First-principles data

compound & system & functional & remark & TS Mo···F distance (bond cleavage) [Å] & r(F···B) of the newly forming bond in the transition structure [Å] & imaginary frequency of the transition state (magnitude, rigid slab) [cm^-1] & net atomic Bader charges summed over the adsorbate in the transition state [e] & zero-point energy contribution to the forward activation barrier [eV] \\
\hline
MoF$_{6}$* + B* → MoF$_{5}$* + BF* on Mo(321) predosed to 16.2 B per nm² & surface cell area 1.11 nm² & rev-vdW-DF2 & the search may have missed a lower arrangement of the layer & 2.17 & 1.83 & 297 & -1.17 & -0.06 \\